When a Zn atom (bonded to 3 O; to 4 O without the defect; 2.53 Å from the defect) at an O vacancy (charge 0; the missing O was bonded to 1 In, 1 Ga and 2 Zn; nearest metals Ga at 1.8 Å, In at 2.3 Å, Zn at 2.5 Å, Zn at 2.5 Å and Zn at 3.2 Å) in amorphous InGaZnO4 is calculated with LAK on r2SCAN geometries (remark: such values missed their lab check; a learned potential made the glass), the ⁶⁷Zn quadrupole coupling constant (C_Q) is 50.7 MHz.